Calculated properties

Q: What does PBEsol give for Hf3GaPb2B3 [P321, No. 150]?
A: The density is 11.99 g/cc, the energy relative to competing phases is 103 meV/atom and the total DOS at the Fermi energy is 0.24 per eV per atom.

Task: estimate the r2SCAN result for CsDyCdSe3 [Cmcm] (remark: 4f levels left out).
Answer: theoretical energy band gap 2.67 eV
Experiment gives it a band gap of 2.51 eV (single crystal, (001) face).